First-principles data

Compound, Space group, Method, Excess enthalpy over a mechanical mixture of P4/mmm Ba3In2O5Se and P4/mmm Ba3In2O5Te [meV atom⁻¹]
Ba6In4O10TeSe, "I4/mmm, #139", HSE06, 3.072